Formula, Symmetry, Case, Theory, Remark, Result
(11-20) w-boron nitride surface, P63mc, slab thickness = 5.1 Å, DFT (PBE), -, average distance from each atom to its closest neighbor 1.466 Å; height difference between the highest and lowest nuclei in the film 3.732 Å; minimum atomic pair distance r_min 1.421 Å
SnSiO4, Pmn21, "(100) surface, 7.4 Å film", DFT (PBEsol), -, average distance from each atom to its closest neighbor 1.825 Å; height difference between the highest and lowest nuclei in the film 6.684 Å; minimum atomic pair distance r_min 1.635 Å
(110) BeFeNiSi surface, F-43m, slab thickness = 7.6 Å, DFT (PBEsol), doubtful, average distance from each atom to its closest neighbor 2.280 Å; height difference between the highest and lowest nuclei in the film 5.840 Å; minimum atomic pair distance r_min 2.244 Å
(11-20) CoNiCu surface, P3m1, slab thickness = 4.9 Å, DFT (PBEsol), -, average distance from each atom to its closest neighbor 2.364 Å; height difference between the highest and lowest nuclei in the film 3.652 Å; minimum atomic pair distance r_min 2.332 Å
(010) Ge5S2Te3 surface, Cm, slab thickness = 8.0 Å, DFT (PBEsol), -, average distance from each atom to its closest neighbor 2.578 Å; height difference between the highest and lowest nuclei in the film 6.480 Å; minimum atomic pair distance r_min 2.424 Å
CdI2-type iron dibromide, -, "two-dimensional structure, layer count 1", rVV10, -, average distance from each atom to its closest neighbor 2.640 Å; thickness between the outermost atoms 3.034 Å; length of lattice vector a 3.742 Å
In2GaAl2Sb5, Imm2, "(100) surface, 4.5 Å film", DFT (PBE), -, average distance from each atom to its closest neighbor 2.689 Å; height difference between the highest and lowest nuclei in the film 2.964 Å; minimum atomic pair distance r_min 2.643 Å
(110) Y2Sc2InN5 surface, I4/mmm, slab thickness = 9.5 Å, DFT (PBE), -, average distance from each atom to its closest neighbor 2.260 Å; height difference between the highest and lowest nuclei in the film 7.210 Å; minimum atomic pair distance r_min 2.146 Å
SiO2 (silicon(IV) oxide), C2221, "(110) surface plane, slab thickness = 4.3 Å", DFT-LDA, -, average distance from each atom to its closest neighbor 1.627 Å; height difference between the highest and lowest nuclei in the film 2.206 Å; minimum atomic pair distance r_min 1.609 Å
(110) Al2MnCu surface, P4/mmm, slab thickness = 5.9 Å, DFT (PBEsol), -, average distance from each atom to its closest neighbor 2.535 Å; height difference between the highest and lowest nuclei in the film 4.120 Å; minimum atomic pair distance r_min 2.529 Å
(10-10) Ta2NbC3 surface, P-3m1, slab thickness = 8.2 Å, DFT (PBE), -, average distance from each atom to its closest neighbor 2.090 Å; height difference between the highest and lowest nuclei in the film 7.012 Å; minimum atomic pair distance r_min 2.006 Å
(100) BaFe2S4 surface, I4/m, slab thickness = 7.3 Å, DFT-LDA, doubtful, average distance from each atom to its closest neighbor 2.223 Å; height difference between the highest and lowest nuclei in the film 6.723 Å; minimum atomic pair distance r_min 2.068 Å